DFT results

| crystal | space group | case | theory | result |
|---|---|---|---|---|
| Ag$_3$Co$_3$Al$_2$ | Pm | - | HSEsol | density of states N(E) averaged over approximately E$_F$ ± 0.4 eV 0.308 states/eV per atom; DOS spin polarization near E$_F$ -7.77 %; maximum atom-resolved spin moment 2.047 μ_B |
| HfNi$_2$Si$_2$ | I4/mmm | Au-on-Hf substitution, 1 in 5 | r2SCAN+SOC | density of states N(E) averaged over approximately E$_F$ ± 0.4 eV 0.501 states/eV per atom |